{"formula": "Au2 Cu1 Ti1(110) surface", "sg": "P4/mmm", "case": "film thickness 4.2 Å", "xc": "DFT (r2SCAN)", "remark": "doubtful", "largest on-site spin moment [μB]": 1.014}
{"formula": "Cr1 Sb1 Se1(001) surface", "sg": "P2_13", "case": "film thickness 12.6 Å", "xc": "DFT (PBEsol)", "largest on-site spin moment [μB]": 2.990}
{"formula": "MgMn2F6", "sg": "R-3", "xc": "TM", "largest on-site spin moment [μB]": 4.567}
{"formula": "O24 Sc15 Sn1", "sg": "C2", "xc": "DFT (PBEsol)", "largest on-site spin moment [μB]": 0.203}
{"formula": "Sr2ScRuO6", "sg": "R-3", "case": "F substituting for O, 1 in 18", "xc": "DFT (PBEsol)", "remark": "not the ground state", "largest on-site spin moment [μB]": 1.489}
{"formula": "chromium silicon telluride", "sg": "R-3", "case": "2D sheet, thickness of 2 layers", "xc": "r²SCAN+D3(BJ)", "largest on-site spin moment [μB]": 3.320}
{"formula": "In1 Mn1 Sc1 Se3(110) surface", "sg": "Cmcm", "case": "film thickness 3.7 Å", "xc": "hybrid DFT (HSE06)", "remark": "not the ground state", "largest on-site spin moment [μB]": 4.274}
{"formula": "IrCo5Ni4", "sg": "P3m1", "case": "Pd substituting for Ni (site 2 of 4), 8.33% Pd", "xc": "DFT (PBEsol)", "largest on-site spin moment [μB]": 1.722}
{"formula": "1T-vanadium(II) bromide", "xc": "DFT-LDA", "remark": "not the ground state", "largest on-site spin moment [μB]": 2.529}
{"formula": "romarchite (tin monoxide)", "case": "substitutional Mo on the Sn site, 1/16 substitution", "xc": "DFT (r2SCAN)", "remark": "doubtful: differences from other cells or methods may come from unequal k-meshes, smearings or other settings", "largest on-site spin moment [μB]": 2.094}
{"formula": "Ag1 Mn1 Sn1 Te3", "case": "(001) surface slab, approximately 9 Å thick, indexed in the ordered unit cell, with S on the outermost Te sites", "xc": "WC", "largest on-site spin moment [μB]": 3.795}
{"formula": "Ni1 O5 Ti2", "sg": "Cmcm", "xc": "r²SCAN+rVV10", "largest on-site spin moment [μB]": 1.653}
{"formula": "LaMnSbO6", "sg": "P312", "case": "(11-20) surface, 7.7 Å film", "xc": "TASK", "largest on-site spin moment [μB]": 3.059}
{"formula": "TiTaO4", "sg": "P21/c", "case": "(010) surface, 9.4 Å film", "xc": "DFT (r2SCAN)", "largest on-site spin moment [μB]": 0.701}
{"formula": "Mg1 O10 P2 V2", "sg": "C2/m", "case": "neutral native P interstitial, simulation box of 30 atoms", "xc": "DFT (PBEsol)", "remark": "doubtful", "largest on-site spin moment [μB]": 1.847}
{"formula": "Mn2CoS2O4", "sg": "Cm", "xc": "HSE12s", "largest on-site spin moment [μB]": 3.100}
{"formula": "iron dititanate", "sg": "P-1", "xc": "DFT (r2SCAN)", "largest on-site spin moment [μB]": 3.607}
{"formula": "Br6 Co1 Cs2 Sc1", "sg": "P-3m1", "xc": "DFT (PBEsol)", "largest on-site spin moment [μB]": 1.846}
{"formula": "Al3 Co1 Ir1 Ni1(010) surface", "sg": "Amm2", "case": "film thickness 8.2 Å", "xc": "DFT (PBEsol)", "largest on-site spin moment [μB]": 0.000}
{"formula": "Fe1 K1 S1 Se1", "sg": "P2", "xc": "r²SCAN+rVV10", "largest on-site spin moment [μB]": 3.351}
{"formula": "ZrMoO4", "sg": "I41/amd", "case": "(110) surface, 8.8 Å film", "xc": "TM", "largest on-site spin moment [μB]": 1.706}
{"formula": "Ca2CrTaO6", "sg": "C2/m", "xc": "vdW-DF-C09", "remark": "not the ground state", "largest on-site spin moment [μB]": 2.650}
{"formula": "As2 Ba1 O8 V1", "sg": "C2/m", "xc": "vdW-DF2", "largest on-site spin moment [μB]": 0.928}
{"formula": "Cl6 K1 Na1 Os1", "sg": "P312", "xc": "r²SCAN+rVV10", "largest on-site spin moment [μB]": 1.315}
{"formula": "InMnVF6", "sg": "P312", "case": "(11-20) surface, 5.5 Å film", "xc": "DFT (PBEsol)", "largest on-site spin moment [μB]": 4.178}
{"formula": "NaAcTe2", "sg": "R-3m", "case": "neutral Ac interstitial, 28-atom cell", "xc": "HSEsol", "largest on-site spin moment [μB]": 0.246}
{"formula": "As1 O3 Sc1", "sg": "R3m", "case": "substitutional Ge on the As site, 1/7 substitution", "xc": "DFT (PBEsol)", "remark": "doubtful: two programs disagree under PBEsol", "largest on-site spin moment [μB]": 0.328}
{"formula": "double perovskite strontium copper tungstate(100) surface", "case": "film thickness 8.0 Å", "xc": "hybrid DFT (HSE06)", "largest on-site spin moment [μB]": 0.737}
{"formula": "Al1 Cr1(010) surface", "sg": "Pnma", "case": "film thickness 4.1 Å", "xc": "PBEsol+SOC", "largest on-site spin moment [μB]": 0.276, "largest single-atom μ_orb (magnitude) [μB]": 0.005}
{"formula": "Fe1 O6 Sb2", "case": "(100) surface slab, around 9 Å in thickness", "xc": "HISS", "largest on-site spin moment [μB]": 4.053}
{"formula": "barium nickel fluoride(010) surface", "sg": "Cmc2_1", "case": "film thickness 21.6 Å", "xc": "DFT (PBEsol)", "largest on-site spin moment [μB]": 1.636}
{"formula": "Ag1 Br3 Mn1", "sg": "C2/m", "xc": "DFT-LDA", "largest on-site spin moment [μB]": 4.755}